First-principles data

formula, method, remark, result
Zr₂Si/AlN(000-1) metal-semiconductor junction, r2SCAN with HSE06 band edges, this method failed its lab check, n-type SBH 2.14 eV; p-type SBH 3.47 eV
PdGa5 on AlN(0001), r2SCAN with HSE06 band edges, this method failed its lab check, n-type SBH 2.57 eV; p-type SBH 3.04 eV
amorphous La0.8Y0.2O1.09N0.27 on InAs, r2SCAN with hybrid band edges, a learned potential made the glass; this method failed its lab check, conduction band discontinuity (barrier for electrons) 2.286 eV; valence band discontinuity (barrier for holes) 0.764 eV
"CoSi/Si(111) metal-semiconductor junction, with Pd segregated at the interface", r2SCAN with HSE06 band edges, this method failed its lab check, n-type SBH 0.53 eV; p-type SBH 0.59 eV